First-principles data

Formula  Space group  Case  Functional  Result
WTi  Pmmn  neutral Ti-site vacancy (V<sub>Ti</sub>) (next to 8 Ti and 6 W), 32-atom cell, Ti-rich growth conditions  DFT (r2SCAN)  E<sub>f</sub> 2.63 eV
Sc3BiTe2  I4/mmm  (110) surface, 11.7 Å film  r²SCAN+D3(BJ)-ATM  calculated electronic band gap 0.00 eV
PbZnCd2SSe3  Pm  -  DFT (PBEsol)  calculated electronic band gap 1.27 eV
Ga<sub>6</sub>Sr  P4/mmm  Hg dopant on a Ga site (Hg<sub>Ga</sub>) (3-fold site), 1 in every 24 substituted  PBEsol+D3  DOS within ~0.4 eV of E<sub>F</sub> 0.306 states/eV per atom